formula & space group & case & theory & remark & surface energy [J/m2] \\
\hline
monoclinic Mo1 Se3 Te1 W1 & No. 8 & (0 0 1) surface & r2SCAN & - & 0.04 \\
monoclinic Al1 Ga1 O3 & No. 14 & (2 1 0) surface & r2SCAN & - & 1.62 \\
monoclinic F2 O4 Ti2 Zn1 & No. 5 & (0 0 1) surface & r2SCAN & - & 0.73 \\
hexagonal F1 K1 Xe34 & No. 187 & (11-20) surface & r2SCAN+rVV10 & - & 0.05 \\
Y9Co8Ga7 & Pm & (10-2) surface & r2SCAN & - & 1.11 \\
tetragonal lead monoxide (PbO) & No. 88 & (0 0 1) surface & r2SCAN & perhaps lowered by a distortion & 0.24 \\
orthorhombic Re4 Si6 W3 Zr5 & No. 38 & (1 0 1) surface & r2SCAN & - & 2.57 \\
Pd7B4 & P21/c & (100) surface & r2SCAN & - & 1.36 \\
rhombohedral F2 La1 Se2 Y1 & No. 166 & (01-12) surface & r2SCAN+rVV10 & - & 0.64 \\
Li4TiSe4 & Pnma & (001) surface & r2SCAN+rVV10 & - & 0.39 \\
tetragonal Bi1 Th1 Zr1 & No. 139 & (0 0 1) surface & PBEsol & - & 1.03 \\
Al4SiC4 & P63mc & (10-10) surface & r2SCAN+rVV10 & - & 2.02 \\
monoclinic phosphorus(V) oxide (P2O5) & No. 15 & (0 1 0) surface & r2SCAN & - & 0.67 \\
tetragonal N1 Ni2 Ta3 W1 & No. 141 & (0 0 1) surface, spin-restricted & r2SCAN & - & 3.20 \\
rhombohedral Hf4 P8 U3 & No. 166 & (01-12) surface & r2SCAN & - & 0.95 \\
monoclinic Ni2 Y3 & No. 12 & (0 0 1) surface & r2SCAN & - & 0.80 \\
trigonal Al1 Au2 Ga1 O4 & No. 164 & (01-11) surface & r2SCAN & may be polar & 1.20 \\
Rb3CoSe3 & Cmce & (201) surface & r2SCAN+rVV10 & perhaps lowered by a distortion & 0.33 \\
trigonal hafnium(IV) telluride (HfTe2) & No. 165 & (0001) surface & r2SCAN+rVV10 & - & 0.13 \\
hexagonal divanadium nitride & - & (10-10) surface & r2SCAN & - & 3.02 \\
tetragonal B1 P1 Si2 & No. 122 & (1 1 0) surface & r2SCAN & - & 1.90 \\
hexagonal Al3 C3 Sc1 & No. 194 & (10-11) surface & r2SCAN & may be polar & 2.31 \\
cubic Al1 Fe1 Ru1 Ta1 & No. 216 & (2 1 0) surface, spin-restricted & r2SCAN & - & 3.40 \\
monoclinic Mg5 S1 Se3 Te1 & No. 4 & (1 0 0) surface & r2SCAN & - & 0.48 \\
monoclinic Cd1 Cu2 Ge1 O4 & No. 15 & (2 2 -3) surface & r2SCAN & - & 0.82 \\
2H-copper(I) chromite & - & (21-30) surface & r2SCAN+U & - & 1.50 \\
LaP & P63/mmc & (11-22) surface & r2SCAN & may be polar & 1.07 \\
Pr3Tm2Ru2 & C2/c & (510) surface & r2SCAN & - & 1.02 \\
Ag2BiCl2F3 & P-1 & (10-1) surface & r2SCAN & perhaps lowered by a distortion & 0.20 \\
NiO2 & Fd-3m & (111) surface, no spin & r2SCAN+U & may be polar & 1.81 \\
orthorhombic Al2 In1 O6 Sc1 & No. 33 & (1 0 2) surface & r2SCAN & - & 1.62 \\
hexagonal ordered PdTe1.5Se0.5 & No. 186 & (0001) surface & r2SCAN & - & 0.14 \\